Computed values

Task: estimate the r2SCAN result for AlVMn2 (P4/mmm, no. 123).
Answer: V/N 14.0 Å3/atom